Calculated properties

Within r²SCAN+rVV10 on rev-vdW-DF2 geometries, an ordered monolayer of the carboxylic acid C11H5F17O2 (R-COOH → RCOO* + ½ H2, R = 1H,1H,2H,2H-perfluorodecyl) on bare Ni(111) substrate (packing density 3.21 molecules/nm², 1 per supercell) (remark: not checked against measurements) is found to have a per-molecule reaction energy ΔEr (from the uncoated surface and gaseous reactant, ΔEr < 0 favorable) of -1.97 eV and a WF of the uncoated surface of 5.02 eV.

The etch reaction NiF2(s) + 2 HCOOH(g) → Ni(HCOO)2(g) + 2 HF(g) of crystalline NiF2 [P42/mnm] was studied in rev-vdW-DF2//r²SCAN+rVV10 (remark: only r2SCAN+rVV10 has a lab check's verdict; another spin state is close in energy), where its net reaction energy per atom removed equals 2.00 eV.

An O atom (bonded to 2 In and 2 Ga; 3.41 Å from the defect) at interstitial H (charge +1; as a hydroxyl; nearest metals Ga at 2.5 Å, In at 2.6 Å, Ga at 2.6 Å, In at 2.7 Å and In at 2.9 Å) in amorphous In-Ga oxide (In:Ga = 1:2) was studied in LAK on r²SCAN geometries (remark: such values missed their lab check; a learned potential made the glass), where its oxygen-17 quadrupolar coupling C_Q equals 1.07 MHz.

Within rev-vdW-DF2, the reaction Ni(CH2CHCH2)2* → Ni(CH2CHCH2)(CH2CHCH)* + H* on Al/Ni-terminated NiAl(110) precovered with 5.3 C2H5 per nm² (0.94 nm² cell) (remark: the layer has a lower arrangement that the search missed; the layer rearranges into a higher form than its reference, and a lower one may exist) is found to have a stretched C-H bond length in the TS geometry (bond breaking) of 1.71 Å, an absolute value of the transition-state imaginary frequency, frozen slab of 703 cm^-1, a q_ads(TS), net Bader charge of -1.19 e and a ΔZPE‡ (forward) of -0.17 eV.

An In atom (neighbours O at 2.12, 2.14, 2.15, 2.26 and 2.29 Å; H at 1.87 Å; nearest metal Zn at 2.86 Å; 1.87 Å from the defect) at an O vacancy holding one H (charge -1; as H on metal; the missing O was bonded to 3 In and 1 Zn; nearest metals In at 1.8 Å, In at 2.1 Å, Zn at 2.2 Å, In at 2.3 Å and Ga at 3.2 Å) in amorphous 2:1:1 indium-gallium-zinc oxide was studied in LAK ΔSCF on r²SCAN geometries (remark: not checked against measurements; a learned potential made the glass; it may ionize in a larger cell; metals trap two of the electrons, and in HSE06 such forms are almost never as stable as charge +1; without the cell's charged background, about 0.2 eV higher per unit of positive charge), where its In 3d core-level binding energy shift relative to the In average in the defect-free film equals -0.58 eV.

SiC [F-43m] (in biaxial tension in (111), equal strains in the plane, free along its normal) was studied in r²SCAN, where its perpendicular strain ε⊥ at an in-plane biaxial strain of 24% equals -2.8 % and its perpendicular strain ε⊥ at an in-plane biaxial strain of 26% equals -3.0 %.

thermal ALD of Ir on Ir(100) from Ir(acac)(CO)2, then H2O (doses: 10 Pa for 2 s then 100 Pa for 10 s, with 5 s purges, acac: acetylacetonate) was studied in a mean-field microkinetic model on rev-vdW-DF2 (worse than guessing on published processes) (remark: this model missed its lab check; the model has no sink for the precursor's carbon, so any that stays limits growth; no sign that the precursor is stable; rests on which adsorbates are assumed to crowd each other; the precursor may go on decomposing, so the real window may end far lower; the film may be impure), where its atomic layer deposition window, upper temperature (scanned 50–400 °C) equals 400 °C.

Within HSE06-D3(BJ) on r²SCAN+rVV10 geometries, a single F atom on free-standing single-layer 1H-WS2 with a monovacancy in the upper S plane (remark: barely checked against measurements) is found to have an adsorption energy at the most favorable site (isolated-atom reference, positive if exothermic) of 3.94 eV, a deepest-site energy referenced to half the gas-phase F2 energy, negative if favorable of -3.18 eV and a deepest-site energy referenced to an adatom on the defect-free sheet of -2.90 eV.

Within LAK on r²SCAN geometries, an In atom (neighbours O at 2.06, 2.07, 2.13, 2.25, 2.28 and 2.31 Å; nearest metal Ga at 3.01 Å; 6.8 Å from the defect) at an O vacancy holding one H (charge 0; as H on metal; the missing O was bonded to 3 In; nearest metals In at 2.2 Å, In at 2.3 Å, In at 2.4 Å, Zn at 3.2 Å and In at 3.7 Å) in amorphous InGaZnO4 of low density (4.75 g/cm³) (remark: a learned potential made the glass; it may ionize in a larger cell; this form is never the stable one in HSE06) is found to have a s-like net spin within the atom's PAW radius of 0.003 electrons, a np↑ − np↓ within the atomic PAW sphere of 0.000 electrons and a l = 2 spin population in the atom's PAW augmentation sphere of 0.000 electrons.

Within r²SCAN with a full core hole, an O atom (neighbours Zn at 2.06 Å (which has 4 O), In at 2.12 Å (5 O), In at 2.16 Å (5 O), In at 2.52 Å (6 O); 1.9 Å from the defect) at an O vacancy (charge +2; the missing O was bonded to 3 In; nearest metals In at 1.9 Å, In at 2.2 Å, In at 2.5 Å, In at 3.0 Å and In at 3.2 Å) in a-InZnO (In:Zn = 2:1) (broadening = 1 eV, energy calibrated to expt. ZnO peak) (remark: such values missed their lab check; a learned potential made the glass) is found to have a location of the 5th of 5 maxima in the O K-edge absorption cross-section of 546.2 eV.

A Zn atom (bonded to 4 O; 2.73 Å from the defect) at an O vacancy holding two H (charge 0; as two H on metals; the missing O was bonded to 4 Zn; nearest metals Zn at 1.7 Å, Zn at 2.0 Å, Zn at 2.5 Å, Zn at 3.1 Å and Zn at 3.4 Å) in a-InZnO (In:Zn = 1:3) was studied in LAK on r²SCAN geometries (remark: such values missed their lab check; a learned potential made the glass; includes a lasting rearrangement of the glass), where its ⁶⁷Zn quadrupolar coupling constant C_Q equals -19.3 MHz.

A surface Zn atom (bonded to H and 3 O; 1.0 Å below the adsorbate-free surface's top heavy atom) beside reacted SiHMe3 (split into C3H9Si (on O) and H (on Zn)) on hydroxyl-terminated wurtzite ZnO(0001) with bridging OH at a surface density of 5.6 nm⁻² (adsorbed at a surface density of 0.92 × 10¹⁴ per cm²) was studied in r²SCAN on r²SCAN+rVV10 geometries (remark: the slab has an unscreened polarization field; other products may be lower), where its ground-state q_Bader(Zn) equals 1.03 e and its atoms-in-molecules (AIM) charge on Zn with the core vacancy present and its charge counted equals 1.63 e.

HNMe2 adsorbed on fluorinated α-Al2O3(1-102), with 8.2 terminal F and 8.2 bridging F per nm² (non-dissociative adsorption, θ = 0.82 nm⁻²) was studied in r²SCAN+rVV10 (remark: the surface is metastable, as it has a lower form; a bond of the surface opens), where its E_def(surface) equals 1.59 eV, its E(adsorbate in adsorbed geometry) − E(relaxed free adsorbate) equals 0.09 eV, its E_int between the deformed adsorbate and surface equals -3.97 eV and its non-local dispersion part of the adsorption energy equals -0.23 eV.

Within RPBE//rev-vdW-DF2, the loss of one Cl atom from adsorbed Al(CH3)ClF to the Al/Ru-terminated RuAl(110) surface, leaving Al(CH3)F* and Cl* (remark: this method puts whole depositions too far uphill) is found to have a ΔE of reaction with adsorbates at infinite separation of 0.13 eV.

Within HSE06 on r²SCAN+rVV10 geometries, a bilayer of SnSSe (S-Sn-Se from the bottom) on SnSSe (Se-Sn-S from the bottom) in AcB AcB stacking (bottom-up stacking notation, uppercase anions) (remark: not checked against measurements) is found to have a valence band maximum at 0.08 of the way from Γ to M relative to the upper vacuum level of -6.584 eV, a contribution of layer 1 from the bottom to the valence band maximum of 50 %, a contribution of layer 2 from the bottom to the valence band maximum of 50 %, a vacuum-aligned CBM at M (top-side vacuum reference) of -4.927 eV, a layer 1 character of the conduction-band minimum (bottom layer = 1) of 50 % and a layer 2 character of the conduction-band minimum (bottom layer = 1) of 50 %.

Within RPBE, Sn at the coincidence-site interface formed by Ru(0001) and WC-structure TaN(0001) with Ta termination (areal solute density 1/1.01 nm⁻², commensurate 16:13 surface cells, θ = 13.9°, ε(TaN) = 2.2%, 2.2%) (remark: not checked against measurements; an idealized interface, with no sites tried inside the TaN) is found to have a minimum segregation energy over all sites, relative to a substitutional site in bulk Ru (negative if bound) of -0.42 eV.